Simulation summary

| crystal | symmetry | case | functional | remark | result |
|---|---|---|---|---|---|
| Sc$_{5}$Zn$_{4}$Al(101) surface | No. 123 | film thickness 9.7 Å | r²SCAN | - | calculated band gap 0.00 eV |
| BaCuBiAs(100) surface | No. 129 | film thickness 6.5 Å | SevenNet-0 (machine-learned potential) | - | surface energy per unit area 0.37 J m⁻² |
| InAl$_{2}$BP$_{4}$ | No. 160 | $\mathrm{Si_{Al}}$ (site 1 of 2), 1 of 8 replaced | GGA-PBEsol | - | calculated maximum bandgap in the neighbourhood of the Fermi energy 0.400 eV; calculated E$_{gap}$ (HOMO-LUMO) 0.000 eV |
| Ti$_{6}$IrPd | No. 200 | $\mathrm{Cu_{Ir}}$, 1 of 4 replaced | GGA-PBEsol | - | ΔE$_{sub}$ 1.88 eV |
| LiNd$_{2}$O$_{3}$H(010) surface | No. 71 | film thickness 7.3 Å | r²SCAN | - | maximum local spin moment 2.897 Bohr magnetons |
| La$_{2}$Rh$_{2}$Zn(001) surface | No. 15 | film thickness 11.5 Å | BEEF-vdW | doubtful: it includes the strain energy of another functional's geometry | surface energy per unit area 1.21 J m⁻² |
| BaCu2Si | R-3m | neutral Si-on-Cu antisite, 32-atom cell | r²SCAN | - | average outward relaxation of the first-neighbor shell around the defect 0.001 Å; greatest distance moved by any host atom 0.199 Å |
| TiRh$_{4}$Al$_{3}$ | No. 123 | neutral $\mathrm{V_{Rh}}$, 32-atom host supercell, chemical potentials taken from the elemental phases | GGA-PBEsol | - | formation energy 1.78 eV |
| Si2GeN4 | P21/m | neutral N vacancy (site 2 of 4), 28-atom cell, from the pure elements | r²SCAN | - | formation energy 4.01 eV |
| HfTi$_{3}$Mn$_{3}$Ir | No. 47 | - | HISS | doubtful | average volume per atom 14.3 Å³ per atom |
| Ti2MoAu | Fm-3m | - | PET-OMAD-S (machine-learned potential) | without LO-TO splitting | highest-frequency Γ mode without LO–TO splitting 242 cm-1 |
| La$_{4}$SbP$_{2}$Se | No. 10 | neutral $\mathrm{P_{Sb}}$, simulation box of 32 atoms | r²SCAN | - | near-Fermi-level density of states (DOS, window half-width ≈ 0.4 eV) 0.302 states/eV per atom |
| HgZn$_{4}$STe$_{4}$ | No. 44 | - | MACE-MPA-0 (machine-learned potential) | - | average volume per atom 29.1 Å³ per atom |
| Rb4AuBr3 | Cmmm | neutral Br vacancy (site 1 of 2), 32-atom cell | LDA | doubtful | total magnetization of the cell 0.044 Bohr magnetons; maximum local spin moment 0.006 Bohr magnetons |
| SrPdRuGe$_{2}$ | No. 119 | - | SCAN | - | near-Fermi-level density of states (DOS, window half-width ≈ 0.4 eV) 0.355 states/eV per atom |
| Y$_{5}$PtSe$_{4}$ | No. 139 | - | PET-OMat-S (machine-learned potential) | - | stiffness matrix element C44 14.98 GPa; Poisson's ratio ν$_{H}$ in the Hill approximation 0.337; longitudinal wave velocity of the polycrystalline aggregate 4.159 km s⁻¹; shear sound speed (polycrystalline) 2.061 km s⁻¹; Θ$_{D}$ (elastic) 237.9 K |
| SrMnNiAs$_{2}$(100) surface | No. 119 | film thickness 6.0 Å | LDA | - | calculated band gap 0.00 eV |
| LaAl$_{3}$Ge$_{2}$ | No. 194 | - | GGA-PBEsol | doubtful | near-Fermi-level density of states (DOS, window half-width ≈ 0.4 eV) 0.463 states/eV per atom |
| Ga$_{2}$AlAsTe$_{2}$S | No. 8 | - | GGA-PBEsol | - | bulk modulus 36 GPa |
| Ta$_{3}$B$_{2}$ | No. 127 | $\mathrm{Cd_{Ta}}$ (6-fold site), 1 of 24 replaced | HSE | - | near-Fermi-level density of states (DOS, window half-width ≈ 0.4 eV) 0.246 states/eV per atom |
| MgCuSb | No. 36 | $\mathrm{Sn_{Sb}}$, 1 of 8 replaced | HSE | - | near-Fermi-level density of states (DOS, window half-width ≈ 0.4 eV) 0.113 states/eV per atom |
| YCo2AlC | Cmcm | - | HSE12s | - | calculated band gap 0.00 eV |
| TlCl(001) surface | No. 225 | film thickness 12.7 Å | HSE | - | electron affinity χ 2.17 eV |
| Ca2Ti2S3O3 | Fmm2 | - | MACE-MPA-0 (machine-learned potential) | - | average volume per atom 16.3 Å³ per atom |